Simulation summary

compound	space group	system	method	remark	result
Al3Ga3S6TeSe2	Cm	+3% biaxial strain in the (001) plane	r²SCAN+rVV10	-	calculated band-gap energy 0.97 eV
Mg4CdBeS6	P2/m	-	MACE-MPA-0 (machine-learned potential)	-	average volume per atom 17.9 A^3/atom
Ag8Pb	I4/mmm	-	r2SCAN	-	elastic stiffness constant C<sub>44</sub> 34.14 GPa; polycrystalline Poisson's ratio ν (Hill average) 0.381; v<sub>L</sub> (polycrystal) 3.348 km/s; polycrystalline transverse sound velocity 1.470 km/s; θ<sub>D</sub> from the mean sound velocity 186.9 K
CaVS<sub>3</sub>	Cmc2<sub>1</sub>	-	r2SCAN	doubtful: it includes the strain energy of another functional's geometry	formation energy -1.36 eV/atom
zircon-type hafnium silicate	-	-1.5% axial strain in the [110] direction	r2SCAN	-	mean lateral strain ε<sub>lat</sub> 0.547 %
Ru<sub>2</sub>IrO<sub>6</sub>	P-3m1	-	AM05	-	calculated band-gap energy 0.00 eV
CaCrCoC2	I-4m2	spins 120° spiral	PBEsol	doubtful	maximum site-projected spin moment 0.000 μB
MnNi<sub>7</sub>	R-3m	-	PBEsol	-	electronic density of states near the Fermi level (within about 0.4 eV) 1.518 states/eV per atom; spin polarisation near the Fermi level -35.45 %; VRH shear modulus G 100.2 GPa; Young's modulus (Voigt–Reuss–Hill average) 260.1 GPa; elastic stiffness constant C<sub>11</sub> 379.6 GPa; elastic stiffness constant C<sub>12</sub> 148.7 GPa
NbTa5Mo6	Immm	at 9 GPa	HSE12s	-	calculated band-gap energy 0.00 eV
Hf<sub>2</sub>Fe<sub>6</sub>B	Fm-3m	-	vdW-DF2	-	net magnetization 0.55 μB per atom
MgFeC<sub>2</sub>O<sub>6</sub>	R-3	-	PBEsol	-	formation energy -1.68 eV/atom
Li<sub>3</sub>NbS<sub>2</sub>Se<sub>2</sub>	Cc	Cc atomic arrangement with 53% mixed pairs	PBEsol	doubtful: a label or description may not fit the structure that was computed	ΔE relative to the Cmm2 configuration 0.729 meV per atom